Relaxed structures from a DFT study of Zn on Al's site at the P core of the 30° Shockley partial in AlP (F-43m)

They can include metastable forms and reference structures, such as a clean host or a free molecule. Learned potentials proposed many of the starting structures, and made any amorphous part.

The defect in the dipole's cell (Al287P288Zn, charge -2, net moment 1 μB), relaxed in r2SCAN:
576
Lattice="20.7067 -18.9869 0.9243 19.6401 18.9869 -0.847 0 0 15.4947" pbc="T T T"
P 12.07 9.075 -0.367
Al 14.313 9.856 -0.252
Al 27.748 9.883 -0.299
P 16.599 5.915 -0.204
P 23.325 5.917 -0.168
Al 18.834 6.699 -0.169
Al 25.549 6.712 -0.217
P 18.817 9.071 -0.182
P 25.525 9.075 -0.223
Al 21.054 9.862 -0.174
P 14.342 12.24 -0.23
Al 16.592 13.022 -0.153
Al 23.297 13.029 -0.165
Al 23.387 3.55 -0.108
P 21.061 12.232 -0.139
P 16.646 15.397 -0.068
P 23.32 15.394 -0.087
Al 21.299 0.387 0.029
Al 18.897 16.203 -0.041
Al 12.553 -2.804 0.247
Al 25.941 -2.768 0.224
P 28.293 -6.71 0.371
Al 10.372 -6.072 0.446
P 30.559 -3.48 0.369
Al 30.539 -5.885 0.459
P 10.4 -3.759 0.45
P 8.108 -6.757 0.58
Al 5.908 -2.774 0.708
Al 32.83 -2.728 0.787
P 5.953 -0.411 0.909
P 39.742 -0.407 1.024
Al 3.793 0.418 0.955
Al 37.541 0.398 1.077
P 32.99 -0.365 1.155
P 4.077 2.779 1.174
Al 6.39 3.498 1.22
P 6.428 5.894 1.331
Al 33.311 3.622 1.419
P 33.353 5.979 1.464
Al 8.699 6.663 1.467
Al 10.938 9.881 1.545
P 9.27 -0.606 1.62
P 11.046 2.69 1.599
P 31.084 2.92 1.574
P 13.212 5.902 1.634
Al 28.884 6.764 1.604
P 28.876 9.114 1.619
Al 13.247 3.513 1.722
P 26.675 5.927 1.712
Al 15.448 6.691 1.718
P 15.448 9.072 1.696
Al 24.41 9.869 1.723
P 17.807 2.761 1.817
P 24.513 2.757 1.833
Al 20.033 3.547 1.835
Al 26.727 3.559 1.774
P 19.972 5.917 1.775
Al 22.202 6.707 1.769
P 22.178 9.075 1.758
Al 17.69 9.858 1.752
P 17.707 12.233 1.785
P 24.409 12.232 1.755
Al 19.949 13.027 1.805
P 29.004 -0.422 1.867
Al 11.385 0.382 1.935
P 19.991 15.398 1.886
Al 22.231 16.209 1.868
P 15.76 -0.404 1.978
P 22.428 -0.408 1.978
Al 17.96 0.394 1.961
Al 24.644 0.389 1.952
P 18.07 -16.216 2.123
Al 20.312 -15.415 2.091
P 20.332 -3.561 2.106
Al 15.861 -2.769 2.113
Al 22.562 -2.776 2.11
P 20.386 -13.042 2.165
Al 22.635 -12.257 2.176
Al 15.943 -12.232 2.225
P 22.655 -9.881 2.201
Al 18.178 -9.083 2.205
Al 24.906 -9.107 2.247
P 18.156 -6.715 2.189
P 24.893 -6.728 2.217
Al 20.388 -5.93 2.171
P 13.659 -3.586 2.192
P 27.093 -3.563 2.195
Al 29.331 -2.744 2.235
Al 31.06 0.646 2.167
P 15.945 -9.868 2.253
Al 13.689 -5.946 2.251
Al 27.137 -5.939 2.285
Al 9.26 -2.891 2.325
P 29.405 -9.915 2.382
Al 11.483 -9.131 2.366
P 11.484 -6.792 2.381
P 31.667 -6.704 2.425
Al 7 -5.955 2.534
Al 33.926 -5.947 2.623
P 7.014 -3.601 2.6
P 33.978 -3.568 2.707
Al 36.249 -2.786 2.804
Al 7.306 0.323 2.779
P 2.673 -0.405 2.859
Al 0.489 0.407 2.912
P 36.447 -0.417 3.004
Al 34.236 0.365 3.09
P 7.562 2.686 3.163
P 34.384 2.754 3.315
P 9.82 5.843 3.446
Al 32.24 6.767 3.42
Al 9.861 3.426 3.462
Al 30.03 3.689 3.55
P 29.997 6.034 3.537
Al 12.058 6.672 3.547
P 12.066 9.072 3.505
P 25.53 9.083 3.649
Al 14.314 9.857 3.621
Al 27.756 9.892 3.571
P 14.339 12.241 3.646
P 14.438 2.756 3.69
P 27.858 2.761 3.698
Al 16.662 3.544 3.74
P 16.602 5.918 3.669
P 23.329 5.919 3.706
Al 18.837 6.702 3.705
Al 25.554 6.719 3.653
P 18.822 9.075 3.69
Al 21.058 9.867 3.699
P 21.069 12.237 3.731
Al 16.59 13.024 3.725
Al 23.305 13.038 3.704
Al 27.966 0.375 3.841
P 21.167 2.756 3.784
Al 23.387 3.55 3.763
P 16.645 15.399 3.815
P 23.343 15.404 3.773
Al 18.899 16.203 3.84
P 12.416 -0.427 3.935
P 19.079 -0.4 3.918
P 25.75 -0.408 3.914
Al 14.607 0.39 3.887
Al 21.296 0.388 3.903
P 21.412 -16.208 4.019
Al 23.675 -15.417 4.032
Al 19.196 -2.767 4.031
Al 16.969 -15.421 4.077
P 17.04 -13.046 4.146
P 23.749 -13.041 4.113
Al 19.277 -12.252 4.111
P 19.293 -9.879 4.137
Al 21.533 -9.094 4.135
P 21.517 -6.721 4.115
Al 17.029 -5.923 4.126
Al 23.757 -5.94 4.14
P 16.975 -3.557 4.064
P 23.703 -3.567 4.066
Al 12.52 -2.785 4.114
Al 25.938 -2.772 4.101
Al 26.018 -12.285 4.175
P 26.037 -9.894 4.194
Al 14.826 -9.076 4.199
P 14.803 -6.715 4.192
P 28.297 -6.705 4.244
P 30.57 -3.467 4.233
P 12.599 -9.868 4.301
Al 28.289 -9.103 4.292
Al 10.351 -5.973 4.304
Al 30.542 -5.876 4.329
P 10.334 -3.632 4.284
P 8.112 -6.742 4.45
Al 5.939 -2.753 4.568
Al 32.862 -2.761 4.648
P 6.027 -0.387 4.682
Al 3.843 0.407 4.772
Al 31.122 0.646 4.772
P 39.743 -0.407 4.925
Al 37.536 0.395 4.976
P 4.1 2.774 5.027
P 33.182 -0.433 5.058
Al 6.407 3.493 5.091
P 6.431 5.89 5.19
Al 33.337 3.63 5.274
P 33.364 5.986 5.331
Al 8.694 6.656 5.353
Al 10.94 9.88 5.42
P 11.028 2.71 5.487
P 31.131 2.901 5.463
P 13.215 5.909 5.514
Al 28.884 6.782 5.488
P 28.873 9.135 5.501
P 9.127 -0.534 5.58
Al 13.257 3.525 5.592
Al 26.726 3.566 5.619
P 19.971 5.917 5.649
P 26.676 5.936 5.584
Al 15.456 6.694 5.592
Al 22.201 6.708 5.641
P 15.451 9.074 5.569
P 22.178 9.076 5.632
Al 17.694 9.86 5.624
Al 24.41 9.873 5.595
P 24.407 12.235 5.627
P 17.806 2.76 5.697
P 24.513 2.76 5.704
Al 20.033 3.546 5.711
P 17.717 12.234 5.657
Al 19.96 13.031 5.677
Al 22.264 16.214 5.735
P 29.191 -0.356 5.78
Al 11.226 0.349 5.839
Al 17.93 0.392 5.835
Al 24.633 0.391 5.832
P 20.016 15.403 5.756
P 15.713 -0.397 5.861
P 22.421 -0.408 5.856
P 18.07 -16.217 5.998
Al 20.313 -15.417 5.966
P 20.389 -13.042 6.04
Al 20.388 -5.929 6.044
P 20.33 -3.56 5.979
Al 15.833 -2.761 5.99
Al 22.56 -2.776 5.983
Al 22.637 -12.255 6.05
Al 15.95 -12.226 6.096
P 15.948 -9.863 6.124
P 22.659 -9.878 6.074
Al 18.18 -9.08 6.078
Al 24.909 -9.1 6.117
P 18.155 -6.713 6.061
P 24.903 -6.719 6.089
Al 13.669 -5.919 6.128
P 13.619 -3.558 6.073
P 27.121 -3.542 6.065
Al 29.363 -2.706 6.102
P 29.409 -9.925 6.248
Al 11.466 -9.068 6.243
Al 27.149 -5.924 6.156
Al 9.208 -2.753 6.209
P 11.445 -6.71 6.26
P 31.665 -6.705 6.298
Al 6.995 -5.946 6.402
Al 33.925 -5.952 6.505
P 7.005 -3.599 6.468
P 33.973 -3.572 6.599
Al 7.272 0.365 6.63
Al 36.244 -2.784 6.686
P 2.761 -0.398 6.724
Al 0.555 0.401 6.781
P 36.425 -0.411 6.913
Al 34.225 0.425 6.998
P 7.53 2.724 7.055
P 34.396 2.79 7.194
P 9.816 5.856 7.331
Al 32.239 6.769 7.279
Al 9.824 3.448 7.357
Al 30.008 3.643 7.393
P 30.006 5.999 7.404
Al 12.06 6.674 7.432
P 12.067 9.073 7.381
Al 27.751 9.914 7.446
P 16.598 5.916 7.546
Al 25.552 6.723 7.525
P 25.53 9.089 7.523
Al 14.317 9.852 7.497
P 14.347 12.234 7.52
P 14.417 2.755 7.566
P 27.831 2.787 7.567
Al 16.65 3.541 7.615
Al 23.388 3.554 7.633
P 23.328 5.923 7.579
Al 18.835 6.701 7.579
P 18.821 9.075 7.565
Al 21.059 9.869 7.572
P 21.073 12.24 7.607
Al 16.598 13.02 7.596
Al 23.311 13.043 7.58
Al 28.004 0.428 7.666
P 21.169 2.757 7.658
P 16.661 15.395 7.681
P 23.355 15.411 7.656
Al 18.916 16.201 7.708
P 12.332 -0.401 7.846
P 19.07 -0.402 7.782
P 25.793 -0.398 7.771
Al 14.547 0.388 7.781
Al 21.286 0.388 7.772
P 21.433 -16.21 7.885
Al 23.695 -15.424 7.894
P 16.966 -3.558 7.929
P 23.713 -3.561 7.935
Al 19.189 -2.769 7.901
Al 16.988 -15.411 7.953
P 17.047 -13.039 8.019
P 23.756 -13.045 7.982
Al 26.02 -12.282 8.042
Al 19.284 -12.248 7.984
P 19.298 -9.876 8.009
Al 21.537 -9.09 8.008
P 21.522 -6.717 7.986
Al 17.023 -5.923 7.994
Al 23.763 -5.936 8.01
Al 12.475 -2.757 8.006
Al 25.95 -2.766 7.965
P 26.038 -9.893 8.062
Al 14.823 -9.075 8.066
P 14.797 -6.714 8.055
P 28.296 -6.712 8.115
P 30.558 -3.478 8.112
P 12.591 -9.859 8.157
Al 28.291 -9.111 8.164
Al 10.316 -5.884 8.202
Al 30.541 -5.886 8.205
P 10.259 -3.521 8.207
P 8.102 -6.72 8.328
Al 5.96 -2.764 8.446
Al 32.832 -2.76 8.527
P 6.13 -0.397 8.584
Al 3.921 0.4 8.664
P 39.786 -0.41 8.783
Al 37.583 0.397 8.833
P 33.037 -0.387 8.9
P 4.101 2.774 8.904
Al 6.386 3.536 8.979
P 6.424 5.921 9.068
Al 33.343 3.634 9.155
P 33.359 5.987 9.197
Al 8.693 6.663 9.247
P 31.105 2.937 9.343
Al 28.882 6.782 9.344
Al 10.942 9.878 9.299
P 10.995 2.699 9.357
P 13.207 5.898 9.395
P 15.448 9.069 9.446
P 28.872 9.133 9.364
Al 13.236 3.51 9.474
Al 26.718 3.572 9.508
P 19.969 5.916 9.523
P 26.674 5.939 9.457
Al 15.449 6.688 9.471
Al 22.199 6.709 9.514
P 22.177 9.077 9.506
Al 17.692 9.857 9.5
Al 24.409 9.875 9.469
P 17.715 12.234 9.534
P 24.409 12.238 9.506
P 17.802 2.758 9.567
P 24.51 2.761 9.577
Al 20.028 3.546 9.581
Al 19.959 13.03 9.552
P 20.014 15.403 9.634
Al 22.262 16.215 9.614
P 15.715 -0.402 9.72
P 22.431 -0.408 9.714
P 29.046 -0.41 9.669
Al 17.928 0.39 9.699
Al 24.645 0.393 9.687
Al 31.106 0.65 9.728
Al 20.33 -15.417 9.834
P 20.333 -3.561 9.845
Al 11.195 0.35 9.814
P 18.088 -16.215 9.869
P 20.394 -13.043 9.911
Al 22.643 -12.257 9.922
P 22.659 -9.88 9.946
Al 18.181 -9.081 9.947
P 18.157 -6.714 9.928
Al 20.389 -5.93 9.914
P 13.614 -3.566 9.934
P 27.103 -3.556 9.941
Al 15.828 -2.766 9.857
Al 22.563 -2.776 9.852
Al 15.951 -12.228 9.966
P 15.948 -9.866 9.99
Al 24.909 -9.105 9.99
P 24.898 -6.724 9.961
Al 13.668 -5.924 9.995
Al 27.143 -5.936 10.029
Al 29.347 -2.759 9.992
P 29.409 -9.92 10.125
Al 11.464 -9.068 10.101
P 11.441 -6.71 10.113
P 31.668 -6.707 10.172
Al 6.998 -5.941 10.289
Al 9.225 -2.745 10.253
Al 33.929 -5.955 10.372
P 7.011 -3.592 10.367
P 33.983 -3.574 10.454
Al 36.257 -2.795 10.549
P 2.773 -0.397 10.593
Al 7.225 0.398 10.585
P 36.458 -0.422 10.749
Al 0.561 0.399 10.655
P 9.302 -0.507 10.818
Al 34.268 0.389 10.822
P 7.492 2.758 10.93
P 34.404 2.767 11.057
Al 32.243 6.767 11.148
P 9.808 5.843 11.213
Al 9.81 3.421 11.256
Al 29.997 3.706 11.29
P 29.995 6.043 11.277
Al 12.048 6.664 11.314
P 12.064 9.067 11.258
Al 27.752 9.895 11.32
P 14.422 2.743 11.437
P 27.835 2.777 11.444
P 16.596 5.912 11.421
Al 25.549 6.723 11.398
P 18.819 9.071 11.439
P 25.527 9.085 11.396
Al 14.311 9.853 11.374
Al 21.056 9.865 11.447
P 14.34 12.239 11.397
P 21.164 2.756 11.527
Al 16.648 3.538 11.486
Al 23.381 3.553 11.505
P 23.326 5.921 11.45
Al 18.833 6.698 11.454
P 21.067 12.235 11.482
Al 16.592 13.021 11.472
Al 23.304 13.037 11.457
P 23.341 15.404 11.537
P 19.083 -0.403 11.64
Al 21.295 0.387 11.634
Al 27.93 0.402 11.597
P 16.648 15.398 11.562
Al 18.904 16.203 11.582
P 25.737 -0.411 11.656
Al 14.613 0.377 11.671
P 21.427 -16.212 11.762
Al 16.994 -15.415 11.821
Al 23.685 -15.423 11.771
P 16.976 -3.563 11.791
P 23.704 -3.568 11.81
Al 19.195 -2.77 11.768
Al 25.939 -2.776 11.848
P 12.428 -0.431 11.753
P 17.045 -13.042 11.89
P 23.755 -13.045 11.857
Al 19.284 -12.251 11.855
Al 26.018 -12.275 11.93
P 19.295 -9.878 11.881
P 26.036 -9.886 11.94
Al 14.828 -9.081 11.935
Al 21.536 -9.094 11.881
P 14.805 -6.722 11.917
P 21.518 -6.721 11.859
Al 17.029 -5.927 11.862
Al 23.759 -5.942 11.886
Al 12.514 -2.782 11.893
P 12.598 -9.869 12.011
Al 28.289 -9.103 12.04
P 28.295 -6.706 11.989
P 30.567 -3.481 11.987
Al 10.348 -5.97 12.1
Al 30.543 -5.891 12.08
P 10.325 -3.631 12.143
P 8.108 -6.742 12.204
Al 5.939 -2.765 12.328
Al 32.853 -2.779 12.387
P 6.059 -0.399 12.502
P 39.755 -0.406 12.65
Al 3.87 0.407 12.568
P 33.136 -0.421 12.748
Al 37.544 0.397 12.716
Al 31.078 0.652 12.694
P 4.075 2.778 12.782
Al 6.364 3.53 12.877
P 6.425 5.92 12.949
Al 33.349 3.631 13.014
P 33.358 5.983 13.066
Al 8.699 6.668 13.136
P 10.972 2.656 13.227
P 31.12 2.92 13.191
Al 28.875 6.776 13.234
P 28.872 9.123 13.243
Al 10.939 9.881 13.173
Al 13.197 3.474 13.332
P 13.195 5.875 13.269
P 26.667 5.936 13.329
Al 15.434 6.675 13.342
P 15.443 9.06 13.318
Al 24.405 9.863 13.345
P 17.81 2.76 13.439
P 24.499 2.759 13.448
Al 26.705 3.572 13.374
P 19.971 5.916 13.396
Al 22.2 6.705 13.389
P 22.174 9.072 13.38
Al 17.686 9.851 13.372
P 17.71 12.227 13.405
P 24.4 12.224 13.381
Al 19.952 13.025 13.425
P 29.141 -0.375 13.522
Al 20.034 3.547 13.456
P 19.999 15.397 13.506
Al 22.241 16.211 13.489
P 15.79 -0.411 13.592
P 22.407 -0.412 13.591
Al 17.98 0.394 13.574
Al 24.612 0.391 13.574
P 18.076 -16.216 13.747
Al 20.321 -15.418 13.711
P 20.328 -3.563 13.719
Al 15.864 -2.775 13.731
Al 22.557 -2.779 13.727
Al 11.169 0.331 13.652
P 20.389 -13.043 13.786
Al 22.64 -12.258 13.797
Al 15.95 -12.23 13.839
P 22.659 -9.88 13.822
Al 18.179 -9.083 13.821
P 18.155 -6.716 13.802
P 24.901 -6.721 13.838
Al 20.387 -5.932 13.788
P 13.663 -3.596 13.805
P 27.115 -3.544 13.815
P 15.946 -9.868 13.864
Al 24.91 -9.103 13.87
Al 13.693 -5.952 13.87
Al 27.147 -5.929 13.906
Al 29.361 -2.734 13.863
P 29.406 -9.912 13.994
Al 11.483 -9.133 13.975
P 11.487 -6.797 13.983
P 31.666 -6.705 14.047
Al 9.219 -2.89 14.133
Al 6.99 -5.972 14.159
P 6.983 -3.623 14.242
Al 33.923 -5.944 14.251
P 33.965 -3.559 14.345
Al 36.237 -2.781 14.428
P 2.719 -0.401 14.475
Al 0.524 0.404 14.524
Al 7.085 0.416 14.51
P 36.388 -0.403 14.633
P 9.19 -0.596 14.81
Al 34.178 0.428 14.756
P 7.487 2.732 14.786
P 34.381 2.793 14.943
Al 32.242 6.742 15.032
Zn 9.804 3.448 15.104
P 9.81 5.857 15.075
P 30 5.994 15.142
Al 29.99 3.641 15.155
Al 12.025 6.671 15.173
P 14.424 2.749 15.302
P 27.814 2.782 15.307
Al 27.96 0.424 15.425
P 21.169 2.755 15.405
Al 16.65 3.541 15.354
P 12.498 -0.446 15.527
P 19.09 -0.404 15.534
P 25.756 -0.403 15.507
Al 14.662 0.389 15.501
P 21.418 -16.21 15.641
Al 19.203 -2.771 15.649
Al 16.978 -15.412 15.699
Al 23.68 -15.421 15.654
P 23.751 -13.044 15.734
Al 19.278 -12.249 15.73
P 21.516 -6.719 15.733
Al 17.034 -5.931 15.743
P 16.986 -3.566 15.677
P 23.704 -3.564 15.683
P 17.039 -13.039 15.767
Al 26.019 -12.284 15.806
P 19.292 -9.877 15.757
P 26.036 -9.893 15.818
Al 14.828 -9.092 15.815
Al 21.534 -9.093 15.755
P 14.812 -6.732 15.804
Al 23.758 -5.939 15.76
P 12.602 -9.895 15.903
Al 28.29 -9.107 15.914
